First-principles data

1. Y<sub>3</sub>Sc<sub>3</sub>In<sub>2</sub>N<sub>8</sub> [P2/m, #10]: r²SCAN hole mass (harmonic mean over directions) 0.454 m_e